formula, symmetry, case, method, result
FeCo2, P-6m2, "+2.4% biaxial strain in the (0001) plane, other dimensions held", DFT-PBEsol, mean nearest-neighbour (NN) spacing 2.456 Å; minimum distance from Co to its nearest neighbors 2.434 Å
monoclinic ordered WSe₁.₂₅Te₀.₇₅, No. 8, "+1.5% [001] uniaxial strain, lateral dimensions fixed", PBE+D3(BJ), mean nearest-neighbour (NN) spacing 2.586 Å; minimum distance from Te to its nearest neighbors 2.718 Å; longest Te bond length in the first coordination shell 2.735 Å
trigonal AlGaInSb₃, No. 156, "+4.5% shear, axes [11̄00] and [0001]", DFT-PBE, mean nearest-neighbour (NN) spacing 2.718 Å; minimum distance from Ga to its nearest neighbors 2.704 Å; longest Ga bond length in the first coordination shell 2.742 Å
cubic ordered Sc₀.₂₅In₀.₇₅N, No. 221, "+2.4% [111] uniaxial strain, lateral dimensions fixed", DFT-PBE, mean nearest-neighbour (NN) spacing 2.353 Å; minimum distance from In to its nearest neighbors 2.353 Å; longest In bond length in the first coordination shell 2.353 Å
hexagonal ordered W₀.₅Mo₀.₅S₂, No. 187, "+3% [112̄0] uniaxial strain, lateral dimensions fixed", rev-vdW-DF2, mean nearest-neighbour (NN) spacing 2.410 Å; minimum distance from S to its nearest neighbors 2.407 Å; longest S bond length in the first coordination shell 2.433 Å
Sn4SiGe3, P3m1, "+3% biaxial strain in the (0001) plane, other dimensions held", DFT-PBEsol, mean nearest-neighbour (NN) spacing 2.609 Å; minimum distance from Ge to its nearest neighbors 2.485 Å; longest Ge bond length in the first coordination shell 2.691 Å
rhombohedral ordered Hf₀.₆Zr₀.₄N, No. 166, "-1.5% biaxial strain in (0001), no Poisson relaxation", DFT-PBE, mean nearest-neighbour (NN) spacing 2.238 Å; minimum distance from Hf to its nearest neighbors 2.215 Å; longest Hf bond length in the first coordination shell 2.261 Å
CdPTe3, R-3, +5.4% shear strain between [1-100] and [11-20], rev-vdW-DF2, mean nearest-neighbour (NN) spacing 2.535 Å; minimum distance from Te to its nearest neighbors 2.474 Å; longest Te bond length in the first coordination shell 2.499 Å
PtO2, -, "sheet, -0.8% biaxial strain in its plane", DFT-PBEsol, mean nearest-neighbour (NN) spacing 2.024 Å; z_max − z_min of the atomic positions 1.904 Å; minimum distance from Pt to its nearest neighbors 2.024 Å; longest Pt bond length in the first coordination shell 2.024 Å
orthorhombic AlZr₃N, No. 63, "-1.5% biaxial strain in (001), no Poisson relaxation", DFT-PBE, mean nearest-neighbour (NN) spacing 2.377 Å; minimum distance from N to its nearest neighbors 2.241 Å; longest N bond length in the first coordination shell 2.308 Å
trigonal GaBP₂, No. 156, "+1% biaxial strain in (0001), no Poisson relaxation", DFT-PBEsol, mean nearest-neighbour (NN) spacing 2.087 Å; minimum distance from B to its nearest neighbors 1.981 Å; longest B bond length in the first coordination shell 2.125 Å
rhombohedral ordered Ga₀.₆Al₀.₄N, No. 160, "+1.5% biaxial strain in (0001), no Poisson relaxation", DFT (r2SCAN), mean nearest-neighbour (NN) spacing 1.931 Å; minimum distance from Ga to its nearest neighbors 1.956 Å; longest Ga bond length in the first coordination shell 1.973 Å
trigonal Al₃As₂Sb, No. 156, "+1% biaxial strain in (0001), no Poisson relaxation", DFT (r2SCAN), mean nearest-neighbour (NN) spacing 2.516 Å; minimum distance from Sb to its nearest neighbors 2.608 Å; longest Sb bond length in the first coordination shell 2.681 Å
orthorhombic NiCuV, No. 44, lattice fixed to that of VPtNi, DFT-PBE, mean nearest-neighbour (NN) spacing 2.610 Å; Cu-site bond length averaged over the 12 nearest neighbours 2.655 Å
AlN, -, "+2.4% shear, axes [0001] and [11̄00]", DFT-PBE, mean nearest-neighbour (NN) spacing 1.898 Å; minimum distance from N to its nearest neighbors 1.896 Å; longest N bond length in the first coordination shell 1.914 Å
trigonal MgS, No. 156, "+2% biaxial strain in (0001), no Poisson relaxation", DFT-PBE, mean nearest-neighbour (NN) spacing 2.491 Å; minimum distance from S to its nearest neighbors 2.484 Å; longest S bond length in the first coordination shell 2.505 Å